Computed values

Crystal, Symmetry, Case, Theory, Result
trigonal carbon diselenide, "P-3m1, No. 164", -, DFT-LDA, N(E) within ~0.4 eV of E_F 0.522 states/eV per atom; relative energy E_rel (reference: Pbcn structure) 444.4 meV/atom
monoclinic LuAu4, "C2/m, No. 12", -, WC, N(E) within ~0.4 eV of E_F 0.250 states/eV per atom
orthorhombic Al8N2P4SbAs, "Amm2, No. 38", -1.5% axial strain in the [001] direction, DFT (PBEsol), N(E) within ~0.4 eV of E_F 0.074 states/eV per atom; energy difference ΔE with respect to the unstrained lattice 0.883 meV/atom; uniaxial normal stress (compression negative) -0.968 GPa
trigonal HfZrCu2Ga2, "P-3m1, No. 164", -, rev-vdW-DF2, N(E) within ~0.4 eV of E_F 0.645 states/eV per atom
Ti3C2Si MAX phase, -, under biaxial strain of +3% in the (10-10) plane, r2SCAN meta-GGA, N(E) within ~0.4 eV of E_F 0.322 states/eV per atom; energy difference ΔE with respect to the unstrained lattice 27.35 meV/atom; avg. in-plane stress (+ = tension) 11.46 GPa
monoclinic NbWS2Se2, "Pm, No. 6", under biaxial strain of +0.8% in the (001) plane, v2-sregTM, N(E) within ~0.4 eV of E_F 0.365 states/eV per atom
NbMoW2Ru4Co8, I4mm, -, v2-sregTM, N(E) within ~0.4 eV of E_F 0.822 states/eV per atom
orthorhombic W6CoPtNi4, "Amm2, No. 38", "-4.5% (100) biaxial strain, out-of-plane dimension fixed", OFR2, N(E) within ~0.4 eV of E_F 0.733 states/eV per atom; energy difference ΔE with respect to the unstrained lattice 138.6 meV/atom; avg. in-plane stress (+ = tension) -40.81 GPa
Zr3Sc3Rh4In6, Amm2, -, SCAN+rVV10, N(E) within ~0.4 eV of E_F 0.539 states/eV per atom
Pd4Ni4Si3Ge, I4mm, -, MN15-L, N(E) within ~0.4 eV of E_F 0.180 states/eV per atom
orthorhombic Co5NiIn6, "Cmmm, No. 65", -, DFT (PBEsol), N(E) within ~0.4 eV of E_F 0.772 states/eV per atom; spin polarization around the Fermi energy -9.12 %; largest atomic spin magnetic moment 0.525 Bohr magnetons
monoclinic Ag2NiAu9, "C2/m, No. 12", -, WC, N(E) within ~0.4 eV of E_F 0.420 states/eV per atom